* Sc2O2S (space group P63/mmc), Cl on O's site: r²SCAN with HSE06 band edges (remark: further charges may be stable) number of unpaired electrons (q = +1) 0.00, number of unpaired electrons (q = 0) 1
* Sr₃As₄ (space group Fdd2, no. 43), substitutional S on the As site, site 16b at 0.09 0.33 0.48, in the growth that favours it most: r²SCAN+rVV10 with HSE06 band edges defect formation energy at the valence band maximum (q = +1) 0.80 eV, defect formation energy at the valence band maximum (q = -1) 1.84 eV